{"formula": "FeMn₂O₆Ta", "sg": "R3, rhombohedral", "xc": "r²SCAN+U", "shear modulus [GPa]": 75.8, "Young's modulus [GPa]": 200, "Poisson ratio": 0.32, "density [g/cm³]": 6.59, "hydrostatic bulk modulus [GPa]": 180, "universal anisotropy index": 0.15}
{"formula": "FePt₂", "sg": "Immm, orthorhombic", "xc": "r2SCAN meta-GGA", "shear modulus [GPa]": 71.2, "Young's modulus [GPa]": 194, "Poisson ratio": 0.36, "density [g/cm³]": 17.1, "hydrostatic bulk modulus [GPa]": 229, "universal anisotropy index": 1.8}
{"formula": "palladseite (Pd₁₇Se₁₅)", "xc": "r2SCAN meta-GGA", "shear modulus [GPa]": 34.4, "Young's modulus [GPa]": 93.3, "Poisson ratio": 0.36, "density [g/cm³]": 8.13, "hydrostatic bulk modulus [GPa]": 109, "universal anisotropy index": 0.06, "measured": "density 8.3 g/cm³ (palladseite, measured specific gravity, synthetic)"}
{"formula": "half-Heusler IrSnTi", "xc": "r2SCAN meta-GGA", "shear modulus [GPa]": 42.4, "Young's modulus [GPa]": 117, "Poisson ratio": 0.38, "density [g/cm³]": 10.1, "hydrostatic bulk modulus [GPa]": 157, "universal anisotropy index": 0.05}
{"formula": "Ca₂RuSi₂", "sg": "C2/m, monoclinic", "xc": "r2SCAN meta-GGA", "shear modulus [GPa]": 45.0, "Young's modulus [GPa]": 110, "Poisson ratio": 0.22, "density [g/cm³]": 3.80, "hydrostatic bulk modulus [GPa]": 60.3, "universal anisotropy index": 0.95}
{"formula": "Sc6PTe5", "sg": "C2/m", "xc": "r2SCAN meta-GGA", "shear modulus [GPa]": 37.0, "Young's modulus [GPa]": 92.9, "Poisson ratio": 0.26, "density [g/cm³]": 5.29, "hydrostatic bulk modulus [GPa]": 63.8, "universal anisotropy index": 0.28}
{"formula": "BaCo₂P₄", "sg": "I4/mmm, tetragonal", "xc": "r2SCAN meta-GGA", "shear modulus [GPa]": 67.1, "Young's modulus [GPa]": 167, "Poisson ratio": 0.25, "density [g/cm³]": 5.22, "hydrostatic bulk modulus [GPa]": 110, "universal anisotropy index": 0.14}
{"formula": "La₆Mg₂₃Si", "sg": "Fm-3m, cubic", "xc": "r2SCAN meta-GGA", "shear modulus [GPa]": 21.2, "Young's modulus [GPa]": 53.9, "Poisson ratio": 0.27, "density [g/cm³]": 2.99, "hydrostatic bulk modulus [GPa]": 39.6, "universal anisotropy index": 1.1}
{"formula": "Co₃Se₂Sn₂", "sg": "R-3m, rhombohedral", "xc": "r2SCAN meta-GGA", "shear modulus [GPa]": 52.7, "Young's modulus [GPa]": 135, "Poisson ratio": 0.28, "density [g/cm³]": 8.22, "hydrostatic bulk modulus [GPa]": 102, "universal anisotropy index": 0.37}
{"formula": "Ca₂In₅Mg", "sg": "I4/mmm, tetragonal", "xc": "r2SCAN meta-GGA", "shear modulus [GPa]": 30.7, "Young's modulus [GPa]": 74.4, "Poisson ratio": 0.21, "density [g/cm³]": 5.57, "hydrostatic bulk modulus [GPa]": 43.0, "universal anisotropy index": 0.08}
{"formula": "BaGaGeH", "sg": "P3m1", "xc": "r2SCAN meta-GGA", "shear modulus [GPa]": 39.5, "Young's modulus [GPa]": 93.5, "Poisson ratio": 0.18, "density [g/cm³]": 5.48, "hydrostatic bulk modulus [GPa]": 47.9, "universal anisotropy index": 0.95}
{"formula": "LaRuSi", "sg": "P4/nmm, tetragonal", "xc": "r2SCAN meta-GGA", "shear modulus [GPa]": 40.8, "Young's modulus [GPa]": 103, "Poisson ratio": 0.26, "density [g/cm³]": 6.86, "hydrostatic bulk modulus [GPa]": 57.6, "universal anisotropy index": 2.8}
{"formula": "LaY4Ag5", "sg": "P4/mmm", "xc": "r2SCAN meta-GGA", "shear modulus [GPa]": 27.4, "Young's modulus [GPa]": 72.5, "Poisson ratio": 0.32, "density [g/cm³]": 6.99, "hydrostatic bulk modulus [GPa]": 68.3, "universal anisotropy index": 0.18}
{"formula": "C₆H₁₀CuN₈O₆", "sg": "P-1, triclinic", "xc": "r²SCAN+rVV10", "shear modulus [GPa]": 9.9, "Young's modulus [GPa]": 26.7, "Poisson ratio": 0.34, "density [g/cm³]": 2.12, "hydrostatic bulk modulus [GPa]": 17.4, "universal anisotropy index": 17}
{"formula": "AsBiLa₄Te₂", "sg": "P2/m, monoclinic", "xc": "r²SCAN+rVV10", "shear modulus [GPa]": 32.8, "Young's modulus [GPa]": 83.3, "Poisson ratio": 0.27, "density [g/cm³]": 6.81, "hydrostatic bulk modulus [GPa]": 60.4, "universal anisotropy index": 2.1}
{"formula": "GaLa₂Pt₃Zn₄", "sg": "P-4m2, tetragonal", "xc": "r2SCAN meta-GGA", "shear modulus [GPa]": 20.0, "Young's modulus [GPa]": 56.6, "Poisson ratio": 0.41, "density [g/cm³]": 10.3, "hydrostatic bulk modulus [GPa]": 107, "universal anisotropy index": 0.67}
{"formula": "Ag₄Al₃", "sg": "Immm, orthorhombic", "xc": "r2SCAN meta-GGA", "shear modulus [GPa]": 37.9, "Young's modulus [GPa]": 102, "Poisson ratio": 0.34, "density [g/cm³]": 7.44, "hydrostatic bulk modulus [GPa]": 106, "universal anisotropy index": 1.2}
{"formula": "CaNi₃Zn₂", "sg": "P6/mmm, hexagonal", "xc": "r2SCAN meta-GGA", "shear modulus [GPa]": 59.1, "Young's modulus [GPa]": 151, "Poisson ratio": 0.28, "density [g/cm³]": 6.60, "hydrostatic bulk modulus [GPa]": 113, "universal anisotropy index": 0.08}
{"formula": "Cu₃Sc₂", "sg": "Fdd2, orthorhombic", "xc": "r2SCAN meta-GGA", "shear modulus [GPa]": 22.6, "Young's modulus [GPa]": 63.0, "Poisson ratio": 0.40, "density [g/cm³]": 5.77, "hydrostatic bulk modulus [GPa]": 101, "universal anisotropy index": 0.37}
{"formula": "Co₂Pt", "sg": "I4₁/amd, tetragonal", "xc": "r2SCAN meta-GGA", "shear modulus [GPa]": 95.0, "Young's modulus [GPa]": 250, "Poisson ratio": 0.31, "density [g/cm³]": 13.8, "hydrostatic bulk modulus [GPa]": 223, "universal anisotropy index": 1.1}
{"formula": "La₅PtSb₂", "sg": "Pbam, orthorhombic", "xc": "r²SCAN+rVV10", "shear modulus [GPa]": 26.3, "Young's modulus [GPa]": 68.1, "Poisson ratio": 0.29, "density [g/cm³]": 7.45, "hydrostatic bulk modulus [GPa]": 53.3, "universal anisotropy index": 0.65}
{"formula": "CCrGaNb", "sg": "P-6m2, hexagonal", "xc": "r2SCAN meta-GGA", "shear modulus [GPa]": 88.7, "Young's modulus [GPa]": 227, "Poisson ratio": 0.28, "density [g/cm³]": 7.17, "hydrostatic bulk modulus [GPa]": 172, "universal anisotropy index": 0.16}
{"formula": "Ga₂HfPd₄Zr", "sg": "P-6m2, hexagonal", "xc": "r2SCAN meta-GGA", "shear modulus [GPa]": 53.8, "Young's modulus [GPa]": 146, "Poisson ratio": 0.35, "density [g/cm³]": 10.2, "hydrostatic bulk modulus [GPa]": 164, "universal anisotropy index": 0.30}
{"formula": "Ni₃RhSc₂Si₄", "sg": "P-4m2, tetragonal", "xc": "r2SCAN meta-GGA", "shear modulus [GPa]": 75.8, "Young's modulus [GPa]": 198, "Poisson ratio": 0.30, "density [g/cm³]": 5.72, "hydrostatic bulk modulus [GPa]": 168, "universal anisotropy index": 0.18}
{"formula": "SiTi₅", "sg": "P-62m, hexagonal", "xc": "r2SCAN meta-GGA", "shear modulus [GPa]": 58.1, "Young's modulus [GPa]": 152, "Poisson ratio": 0.31, "density [g/cm³]": 4.58, "hydrostatic bulk modulus [GPa]": 130, "universal anisotropy index": 0.48}
{"formula": "As₃PS₃Y₈", "sg": "R-3m, rhombohedral", "xc": "r2SCAN meta-GGA", "shear modulus [GPa]": 52.3, "Young's modulus [GPa]": 129, "Poisson ratio": 0.23, "density [g/cm³]": 4.88, "hydrostatic bulk modulus [GPa]": 80.4, "universal anisotropy index": 0.49}
{"formula": "Au₂CuSc₃Zn₃", "sg": "P-62m, hexagonal", "xc": "r2SCAN meta-GGA", "shear modulus [GPa]": 36.1, "Young's modulus [GPa]": 97.3, "Poisson ratio": 0.35, "density [g/cm³]": 8.36, "hydrostatic bulk modulus [GPa]": 106, "universal anisotropy index": 1.6}
{"formula": "As₂O₈SnSr", "sg": "C2/m, monoclinic", "xc": "r2SCAN meta-GGA", "shear modulus [GPa]": 39.8, "Young's modulus [GPa]": 98.3, "Poisson ratio": 0.24, "density [g/cm³]": 4.69, "hydrostatic bulk modulus [GPa]": 52.4, "universal anisotropy index": 1.2}
{"formula": "Th7Ir3", "sg": "P63mc", "xc": "r2SCAN meta-GGA", "shear modulus [GPa]": 27.6, "Young's modulus [GPa]": 74.1, "Poisson ratio": 0.34, "density [g/cm³]": 13.2, "hydrostatic bulk modulus [GPa]": 79.2, "universal anisotropy index": 0.10}
{"formula": "AuRhSe₃Sn", "sg": "Cmcm, orthorhombic", "xc": "r2SCAN meta-GGA", "shear modulus [GPa]": 19.9, "Young's modulus [GPa]": 54.6, "Poisson ratio": 0.37, "density [g/cm³]": 7.89, "hydrostatic bulk modulus [GPa]": 69.2, "universal anisotropy index": 1.7}
{"formula": "Ce₃GeNaS₇", "sg": "P6₃, hexagonal", "xc": "r2SCAN meta-GGA", "shear modulus [GPa]": 33.9, "Young's modulus [GPa]": 86.3, "Poisson ratio": 0.27, "density [g/cm³]": 4.51, "hydrostatic bulk modulus [GPa]": 63.3, "universal anisotropy index": 0.23, "measured": "density 4.679 g/cm³ (hexagonal, single crystal, calculated from X-ray cell)"}
{"formula": "C₁₀H₁₈Cu₂N₄O₁₀", "sg": "P-1, triclinic", "xc": "r²SCAN+rVV10", "shear modulus [GPa]": 9.8, "Young's modulus [GPa]": 26.2, "Poisson ratio": 0.33, "density [g/cm³]": 2.05, "hydrostatic bulk modulus [GPa]": 23.6, "universal anisotropy index": 6.0}